{"compound": "gaseous Ge(CH2tBu)Cl3⁻", "system": "doublet, anion of: trichloro(neopentyl)germane", "method": "ωB97X-D3(BJ)", "germanium–carbon distance (centre to ligand) [Å]": 1.985, "shortest centre–ligand Ge–Cl bond distance [Å]": 2.225, "max. central atom-ligand distance d(Ge-Cl) [Å]": 2.390, "minimum C-Ge-Cl angle [deg]": 99, "largest C–Ge–Cl bond angle [deg]": 100, "min ∠Cl-Ge-Cl [deg]": 97}
{"compound": "gaseous GeMe2F2⁻", "system": "doublet, anion of: difluorodimethylgermane", "method": "ωB97X-D3(BJ)", "remark": "the ion is at best metastable", "germanium–carbon distance (centre to ligand) [Å]": 1.981, "germanium–fluorine distance (centre to ligand) [Å]": 1.917, "C–Ge–C valence angle [deg]": 108, "C–Ge–F angle [deg]": 94, "F–Ge–F valence angle [deg]": 165}
{"compound": "gaseous GeMe3(NC4H8)⁺", "system": "doublet, cation of: trimethyl(pyrrolidino)germane", "method": "ωB97X-D3(BJ)", "germanium–carbon distance (centre to ligand) [Å]": 1.930, "germanium–nitrogen distance [Å]": 1.972, "min ∠C-Ge-C [deg]": 115, "∠(C–Ge–C)_max [deg]": 116, "minimum C-Ge-N angle [deg]": 101, "largest C–Ge–N bond angle [deg]": 104}
{"compound": "gaseous GeMe(OMe)⁺", "system": "doublet, cation of: methoxo(methyl)germanium", "method": "ωB97X-D3(BJ)", "germanium–carbon distance (centre to ligand) [Å]": 1.977, "germanium–oxygen distance [Å]": 1.700, "C–Ge–O angle [deg]": 109}
{"compound": "gaseous Ge(vinyl)3⁻", "system": "singlet, anion of: trivinylgermanium", "method": "ωB97X-D3(BJ)", "germanium–carbon distance (centre to ligand) [Å]": 2.010, "min ∠C-Ge-C [deg]": 95, "∠(C–Ge–C)_max [deg]": 97}
{"compound": "gaseous Ge(iBu)Cl3", "method": "PBE0-D3(BJ)", "d_Ge-C (central atom-ligand bond) [Å]": 1.935, "d_Ge-Cl (central atom-ligand bond) [Å]": 2.138, "intrinsic atomic orbital charge on the central Ge [e]": 1.02, "QTAIM charge on the central Ge [e]": 1.84}
{"compound": "gaseous Ge(CH2SiMe3)Cl3", "method": "PBE0-D3(BJ)", "d_Ge-C (central atom-ligand bond) [Å]": 1.913, "d_Ge-Cl (central atom-ligand bond) [Å]": 2.138, "intrinsic atomic orbital charge on the central Ge [e]": 1.04, "QTAIM charge on the central Ge [e]": 1.86}
{"compound": "gaseous GeMe(OMe)2⁺", "system": "singlet, cation of: dimethoxo(methyl)germanium", "method": "ωB97X-D3(BJ)", "germanium–carbon distance (centre to ligand) [Å]": 1.902, "shortest centre–ligand Ge–O bond distance [Å]": 1.692, "max. central atom-ligand distance d(Ge-O) [Å]": 1.702, "minimum C-Ge-O angle [deg]": 120, "largest C–Ge–O bond angle [deg]": 127, "O–Ge–O valence angle [deg]": 113}
{"compound": "gaseous Ge(CH2Ph)Cl3", "system": "name: (benzyl)trichlorogermane", "method": "ωB97X-D3(BJ)", "germanium–carbon distance (centre to ligand) [Å]": 1.935, "germanium–chlorine distance (centre to ligand) [Å]": 2.131, "C–Ge–Cl angle [deg]": 111, "min ∠Cl-Ge-Cl [deg]": 107, "∠(Cl–Ge–Cl)_max [deg]": 108}
{"compound": "gaseous GeMe3(NSi2H6)", "system": "NSi2H6: disilylamido", "method": "PBE0-D3(BJ)", "d_Ge-C (central atom-ligand bond) [Å]": 1.944, "d_Ge-N (central atom-ligand bond) [Å]": 1.872, "intrinsic atomic orbital charge on the central Ge [e]": 1.12, "QTAIM charge on the central Ge [e]": 1.76}
{"compound": "gaseous Ge(vinyl)", "system": "name: vinylgermanium", "method": "ωB97X-D3(BJ)", "germanium–carbon distance (centre to ligand) [Å]": 1.952}
{"compound": "gaseous GeMeF3⁻", "system": "doublet, anion of: trifluoro(methyl)germane", "method": "ωB97X-D3(BJ)", "germanium–carbon distance [Å]": 1.975, "shortest centre–ligand Ge–F bond distance [Å]": 1.788, "max. central atom-ligand distance d(Ge-F) [Å]": 1.879, "minimum C-Ge-F angle [deg]": 96, "largest C–Ge–F bond angle [deg]": 103, "min ∠F-Ge-F [deg]": 93}
{"compound": "gaseous GeMeI", "system": "name: iodo(methyl)germanium", "method": "ωB97X-D3(BJ)", "germanium–carbon distance [Å]": 1.981, "germanium–iodine distance [Å]": 2.531, "C–Ge–I angle [deg]": 96}
{"compound": "gaseous GeEt3", "method": "PBE0-D3(BJ)", "d_Ge-C (central atom-ligand bond) [Å]": 1.975, "intrinsic atomic orbital charge on the central Ge [e]": 0.65, "QTAIM charge on the central Ge [e]": 1.08}
{"compound": "gaseous GeMe3(StBu)", "method": "PBE0-D3(BJ)", "d_Ge-C (central atom-ligand bond) [Å]": 1.950, "d_Ge-S (central atom-ligand bond) [Å]": 2.232, "intrinsic atomic orbital charge on the central Ge [e]": 0.93, "QTAIM charge on the central Ge [e]": 1.58}
{"compound": "gaseous GeMeF3", "system": "name: trifluoro(methyl)germane", "method": "ωB97X-D3(BJ)", "germanium–carbon distance [Å]": 1.910, "germanium–fluorine distance (centre to ligand) [Å]": 1.718, "C–Ge–F angle [deg]": 113, "min ∠F-Ge-F [deg]": 105, "∠(F–Ge–F)_max [deg]": 106}
{"compound": "gaseous GeMeEt", "system": "name: ethyl(methyl)germanium", "method": "ωB97X-D3(BJ)", "germanium–carbon distance (centre to ligand) [Å]": 1.990, "C–Ge–C valence angle [deg]": 96}
{"compound": "gaseous GeMe(NH2)3", "system": "name: triamino(methyl)germane", "method": "ωB97X-D3(BJ)", "germanium–carbon distance [Å]": 1.942, "shortest centre–ligand Ge–N bond distance [Å]": 1.829, "max. central atom-ligand distance d(Ge-N) [Å]": 1.839, "minimum C-Ge-N angle [deg]": 107, "largest C–Ge–N bond angle [deg]": 119, "min ∠N-Ge-N [deg]": 102}
{"compound": "gaseous GeMe", "method": "PBE0-D3(BJ)", "d_Ge-C (central atom-ligand bond) [Å]": 1.985, "intrinsic atomic orbital charge on the central Ge [e]": 0.25, "QTAIM charge on the central Ge [e]": 0.43}
{"compound": "gaseous GeMe(OH)", "system": "name: hydroxo(methyl)germanium", "method": "ωB97X-D3(BJ)", "germanium–carbon distance [Å]": 1.977, "germanium–oxygen distance [Å]": 1.798, "C–Ge–O angle [deg]": 94}
{"compound": "gaseous GeMe3", "method": "PBE0-D3(BJ)", "d_Ge-C (central atom-ligand bond) [Å]": 1.962, "intrinsic atomic orbital charge on the central Ge [e]": 0.71, "QTAIM charge on the central Ge [e]": 1.12}
{"compound": "gaseous GeMe3(NHMe)⁺", "system": "doublet, cation of: trimethyl(methylamino)germane", "method": "ωB97X-D3(BJ)", "germanium–carbon distance (centre to ligand) [Å]": 1.931, "germanium–nitrogen distance [Å]": 1.995, "min ∠C-Ge-C [deg]": 115, "∠(C–Ge–C)_max [deg]": 117, "minimum C-Ge-N angle [deg]": 101, "largest C–Ge–N bond angle [deg]": 102}
{"compound": "gaseous GeMe2(OH)2", "method": "PBE0-D3(BJ)", "d_Ge-C (central atom-ligand bond) [Å]": 1.929, "d_Ge-O (central atom-ligand bond) [Å]": 1.782, "intrinsic atomic orbital charge on the central Ge [e]": 1.39, "QTAIM charge on the central Ge [e]": 2.04}
{"compound": "gaseous Ge(nPr)4", "method": "PBE0-D3(BJ)", "d_Ge-C (central atom-ligand bond) [Å]": 1.961, "intrinsic atomic orbital charge on the central Ge [e]": 0.96, "QTAIM charge on the central Ge [e]": 1.56}